Calculated properties

When a neutral Se-on-S antisite (site 2 of 3) in Pt3TeS3Se2 (Cm) (27-atom cell) is calculated with PBE+D3(BJ) (remark: doubtful), the mean density of states in a window of roughly ±0.4 eV centred on E_F is 0.242 states/eV per atom. When the (10-10) surface of MgZnSe2 (R-3m) (4.4 Å film) is calculated with revPBE+D3(BJ), the E_vac − E_CBM is 4.2 eV. When the (110) surface of MgHfN2 (I-42d) (5.1 Å film) is calculated with HSE06@PBE, the ionization potential is 4.6 eV. We ran revPBE on the (11-20) surface of Zr2Rh2BiSb (R3m) (4.5 Å film) (remark: doubtful: it includes the strain energy of another functional's geometry) and found that its surface energy is 1.2 J m⁻². We ran DFT (PBEsol) on a Ru dopant on an In site (Ru_{In}) (site 4 of 4) in ordered InSb0.75As0.25 (P3m1) (substituted fraction x = 1/16) and found that its mean density of states in a window of roughly ±0.4 eV centred on E_F is 0.181 states/eV per atom. We ran HSE06@PBE on a (100) slab of Si3GeSn2 (Imm2) (hydrogen-terminated film, 6.2 Å thick) and found that its E_vac − E_CBM is 3.3 eV. We ran PET-MAD-S 1.6 (machine-learned potential) on HfZrH4 (C2/m) (remark: doubtful: it relaxed to a cell whose proportions differ from the given one's by over 8%) and found that its lowest optical-branch frequency at the BZ center (negative for an imaginary mode) is 125.9 cm-1. We ran PBE+D3(BJ) on GaB3N3As (Cm) (remark: doubtful: the gap is so narrow that the bands may be inverted) and found that its harmonic average of the effective mass of holes over crystal directions is 0.382 m_0. We ran HSEsol on CrV3O8 (Cmmm) and found that its largest on-site spin moment is 2.291 μ_B. We ran DFT (PBE) on ordered Cd0.6Zn0.4S0.4Se0.6 (Cm) and found that its a-axis length is 21.55 Å, its b-axis lattice constant is 4.163 Å, its c-axis lattice parameter is 5.932 Å, its mass density is 4.986 g/cc, its average distance from each atom to its closest neighbor is 2.466 Å and its angle between the a and c axes of the conventional cell is 105.7 °. When SnCdSiGeO7 (P1) is calculated with PBE0@PBE, the calculated band-gap energy is 4.9 eV. When a (11-20) slab of Cu2CoRu (P3m1) (slab thickness = 5.1 Å) is calculated with DFT (PBEsol), the WF is 4.5 eV. We ran GFN1-xTB (tight binding) on Ga substituting for Ge (site 1 of 2) in R8 Ge (R-3) (1 in 32) and found that its mean density of states in a window of roughly ±0.4 eV centred on E_F is 0.218 states/eV per atom. We ran r2SCAN meta-GGA on CuNiCo (P3m1) and found that its magnetization M is 0.8 μ_B/atom. When Ta2MgO6 (Amm2) is calculated with DFT (PBE) (remark: doubtful), the effective mass of electrons is 1.53 m_0. When Ta2V (I4/mmm) is calculated with DFT (PBE), the mean density of states in a window of roughly ±0.2 eV centred on E_F is 1.461 states/eV per atom and the ⟨v_F⟩ is 4.130 10⁵ m/s.